SiF2-Si + ClO⁻ reaction (aqueous Si-Si oxidation, Si(100) modeled as an edge of the H-terminated Si10 cage), single-step oxidation in 1 M etchant, 3 extra water molecules treated explicitly by LC-ωPBE-D3(BJ)/SMD//B3LYP-D4 (remark: this method missed its lab check; the change with temperature is unreliable; rough, as its top isn't a saddle; only the oxidant's O transfer was searched, and its Cl transfer may be much faster) → decadic logarithm of the Eyring–Polanyi rate per bond in s⁻¹ at 80 °C with etchant at 1 mol dm⁻³ 5.0
HfAl3 [I4/mmm], freestanding [100]-oriented nanowire, 1.15 nm in diameter,, D0₂₂ structure, 24 atoms per repeat, Al18Hf6, 300 K, current along the wire axis by PBEsol on rescaled r2SCAN geometries (remark: not checked against measurements; partly reconstructed from the ideal cut) → ballistic Landauer conductance at μ − E_F = -0.2 eV 3.67 G₀, ballistic Landauer conductance at μ − E_F = -0.1 eV 4.17 G₀, ballistic Landauer conductance at μ − E_F = +0.1 eV 6.61 G₀, ballistic Landauer conductance at μ − E_F = +0.2 eV 4.28 G₀
Si–Si bond rupture by HF in an aqueous medium for silicon modeled as SiH3-SiH3, 2 additional explicit H₂O, etchant at 1 mol L⁻¹, associative reaction path by LC-ωPBE-D3(BJ)/SMD//B3LYP-D4 (remark: this method missed its lab check; the change with temperature is unreliable) → decadic logarithm of the Eyring–Polanyi rate per bond in s⁻¹ at 80 °C with etchant at 1 mol dm⁻³ -6.7
amorphous gallium-zinc oxide (1:1 Ga:Zn), O atom (bonded to 1 Ga and 3 Zn at 1.85 to 2.12 Å), quenched structure 7, no defects by r2SCAN with semicore states (remark: such values missed their lab check; a learned potential made the glass) → ¹⁷O C_Q 3.03 MHz